First-principles data

r2SCAN+SOC gives a neutral N interstitial in Au8CuGe2 in C2/m (33-atom cell, from the pure elements) (remark: doubtful: it includes the strain energy of another functional's geometry) a defect formation energy of 1.96 eV.
HSE06 gives a neutral S vacancy in CsBiSTe in R3m (28-atom cell, from the pure elements) (remark: doubtful: it includes the strain energy of another functional's geometry) a defect formation energy of 2.39 eV.
PET-MAD-S 1.6 (machine-learned potential) predicts that a neutral Pt vacancy (site 2 of 2) in Ti2MnPt2CuAl2 in P-4m2 (32-atom cell, from the pure elements) has a defect formation energy of 2.75 eV.
r2SCAN+D3(BJ) predicts that neutral C at an interstitial site in monoclinic MgY8S4 in C2/m (vs. pure elements, 26 atoms/cell) has a defect formation energy of -1.17 eV.
r2SCAN gives neutral Li at an interstitial site in cubic LuF3 in Pm-3m (Lu-rich case, periodic cell with 32 atoms) a defect formation energy of 0.79 eV.
PBEsol predicts that a neutral S vacancy (site 1 of 3) in monoclinic Sn3Ge4S3Te4 in Cm (vs. pure elements, 42 atoms/cell) has a defect formation energy of 2.20 eV.
PBEsol predicts that a neutral O interstitial in SrMgRh4 in F-43m (24-atom cell, from the pure elements) has a defect formation energy of -1.69 eV.
SOGGA predicts that a neutral N vacancy (next to 6 Ta) in hexagonal Ta2NbN3 in P6_3/mmc (vs. pure elements, 48 atoms/cell) (remark: doubtful: it includes the strain energy of another functional's geometry) has a defect formation energy of 3.70 eV.
HSE06 gives a neutral Mo vacancy (next to 10 Mo and 4 Ta) in rhombohedral Ta2Mo5 in R-3m (Ta-rich case, periodic cell with 28 atoms) (remark: doubtful: it includes the strain energy of another functional's geometry) a defect formation energy of 4.03 eV.
HSE06 gives a neutral Cd vacancy (site 5 of 5) in PbCd5S2Se4 in Cm (36-atom cell, from the pure elements) (remark: doubtful: it includes the strain energy of another functional's geometry) a defect formation energy of 3.09 eV.
HSE06 gives a neutral Al vacancy (site 3 of 3) in Sr2Zn3InAl4 in P-4m2 (30-atom cell, from the pure elements) (remark: doubtful: it includes the strain energy of another functional's geometry) a defect formation energy of 0.71 eV.
PET-OMat-S (machine-learned potential) predicts that a neutral Sc vacancy (site 1 of 2) in Sc2Te3 in P-1 (30-atom cell, Te-rich) has a defect formation energy of 0.95 eV.
rMS-RPBEl gives a neutral Sn vacancy (site 1 of 5) in Sn7ZnO8 in Amm2 (32-atom cell, from the pure elements) (remark: doubtful: it includes the strain energy of another functional's geometry) a defect formation energy of 1.59 eV.
LDA predicts that neutral interstitial S in triclinic Pt4S2Se3Te3 in P1 (vs. pure elements, 24 atoms/cell) (remark: doubtful: it includes the strain energy of another functional's geometry) has a defect formation energy of 0.41 eV.
PBEsol predicts that a neutral Rh-on-Ge antisite (3-fold site) in Ca3Pt2Rh2Ge4 in Immm (33-atom cell, from the pure elements) has a defect formation energy of 1.06 eV.
PBEsol gives neutral antisite Sc on the vanadium sublattice in orthorhombic ScZnVO4 in Imma (vs. pure elements, 28 atoms/cell) a defect formation energy of -2.97 eV.